Computed values

RuIrGaAl in P4mm, (110) surface, 4.2 Å film; MS2 (remark: doubtful: it includes the strain energy of another functional's geometry); specific surface energy: 2.47 J/m^2
TaMoC2 in P-6m2; PET-OMAD-S (machine-learned potential); shear modulus (VRH average): 172.3 GPa; modulus of elasticity (Hill average): 433.5 GPa; c11: 500.0 GPa; c12: 165.1 GPa; c13: 177.6 GPa; c33: 674.0 GPa
germanium telluride, film, in (11-20) orientation,, ~8 Å thick; rev-vdW-DF2; cell length a: 4.364 Å; cell length b: 7.307 Å; average distance from each atom to its closest neighbor: 2.805 Å; out-of-plane distance between the outermost atoms: 6.485 Å
gamma-iron disilicide(1 1 1) surface, film thickness 15.6 Å; RPBE (remark: doubtful: it includes the strain energy of another functional's geometry); specific surface energy: 1.25 J/m^2
GeSiO4(1 1 0) surface in I41md, film thickness 8.6 Å; LDA; ionization energy: 8.73 eV
NbMoN2(11-20) surface in P-6m2, film thickness 8.8 Å; GGA-PBEsol; density of states within about 0.2 eV of the Fermi energy: 0.400 states/eV per atom
La2O2Bi2SeS3, 2D form; GGA-PBE (remark: doubtful); ionization energy: 5.37 eV
Zn3CdS2SeTe in Cm; Stillinger-Weber (force field); shear modulus (VRH average): 33.92 GPa; modulus of elasticity (Hill average): 88.53 GPa; highest Gamma-point phonon wavenumber of the calculated cell: 422.2 cm-1; alloy formation enthalpy from the Pm parent compounds Cd4S2SeTe and Zn4S2SeTe: 11.74 meV per atom; Poisson's ratio νH in the Hill approximation: 0.305; longitudinal wave velocity of the polycrystalline aggregate: 4.906 km/s